DFT results

| crystal | space group | case | method | remark | result | lab value |
|---|---|---|---|---|---|---|
| zirconium germanate (ZrGeO4) | I41/amd | - | r2SCAN | - | electron band mass 0.66 mₑ | - |
| Sc4PbTe3 | Pm-3m | - | HSE06 | doubtful: it includes the strain energy of another functional's geometry | E_form -1.1 eV per atom | - |
| VCoSi | F-43m | - | SevenNet-l3i5 (machine-learned potential) | - | longitudinal wave speed c_L in a polycrystal 6.986 km/s; v_t (polycrystal) 2.691 km/s; Debye temperature from elastic wave velocities 381.9 K | - |
| Zr3MoCo2Cu2 | P4mm | at the lattice parameters of Ti3MoCo2Cu2 | r2SCAN | - | B_0 275 GPa | - |
| lanthanum lutetium oxide (LaLuO3) | P2/c | - | HISS | doubtful | hole effective mass (harmonic mean over directions) 1.183 mₑ | - |
| Cr3Ge | Pm-3n | - | MACE-MPA-0 (machine-learned potential) | - | average volume per atom 12 Å³ per atom | - |
| beryllium selenide (BeSe) | P-3m1 | - | TASK | - | calculated bandgap 4.3 eV | BeSe (F-43m): band gap 4.0 eV |
| UAu2 | P6/mmm | - | r2SCAN | not the ground state; doubtful: it relaxed to a cell whose proportions differ from the given one's by over 8% | total magnetic moment per atom 0.8 μB per atom | - |
| Cr3Co | Pm-3n | [001] axis strained uniaxially by -1.6% | PBEsol | - | total magnetic moment per atom 0.3 μB per atom | - |
| Ga8Se5S3 | P3m1 | 1 GPa | GW (G0W0 from r2SCAN) | - | calculated bandgap 2.1 eV | - |
| Mg2Au2Ga | Immm | - | BEEF-vdW | - | average volume per atom 20 Å³ per atom | - |
| Zn2HgO3 | C2/m | - | PBEsol | - | average DOS within approximately ±0.4 eV of the Fermi level 0.180 states/eV per atom | - |
| CsSnS3 | P-1 | - | PBE0 | - | calculated minimum vertical band gap 3.620 eV | band gap 2.44 eV (triclinic) |
| Nb6MoRu | Fmmm | - | PET-OMat-S (machine-learned potential) | - | average volume per atom 17 Å³ per atom | - |
| PdSiTe | Pca21 | - | r2SCAN | - | a 6.208 angstrom; b-axis lattice constant 6.322 angstrom; c lattice constant 6.185 angstrom; crystal density 7.173 g/cm^3; mean distance to the closest neighbouring atom 2.493 angstrom; minimum distance from Te to its nearest neighbors 2.604 angstrom | - |
| Lu3PbC | Pm-3m | on the lattice of Lu3SnC | r2SCAN | - | B_0 100 GPa | - |
| CsClF2 | R-3m | - | RPA@r2SCAN | - | E_form -1.7 eV per atom | - |
| Mg2Pb2P3As | C2 | on the lattice of Mg2Sn2P3As | PET-MAD-S 1.6 (machine-learned potential) | - | B_0 65 GPa | - |
| TaCr4Al3 | P4/mmm | - | PET-OMat-S (machine-learned potential) | - | frequency of the lowest Γ-point optical mode (negative values denote imaginary frequencies) 94.41 cm⁻¹ | - |
| TaNiGa | Cmcm | under biaxial strain of -1% in the (010) plane | PBEsol | - | average DOS within approximately ±0.2 eV of the Fermi level 0.444 states/eV per atom; strain energy per atom 1.774 meV per atom; half-trace of the in-plane stress tensor (compression negative) -1.932 GPa | - |
| Ca2Ga2O5 | Ima2 | under biaxial strain of -2% in the (001) plane | PET-OMat-S (machine-learned potential) | - | average volume per atom 12 Å³ per atom | - |
| CoNi | Pnma | - | PBEsol | - | average volume per atom 10 Å³ per atom | - |
| VHfS2Se2 | C2/m | - | PBEsol+DMFT | - | largest long-lived d-shell local moment in the paramagnetic state 0.989 μ_B; largest unscreened (instantaneous) d-shell local moment 1.971 μ_B; effective mass enhancement 1.887 | - |
| Mg2SiGeO6 | C2/m | - | rigid-ion Morse (force field) | without LO-TO splitting | highest optical phonon frequency at Γ 877 cm⁻¹ | - |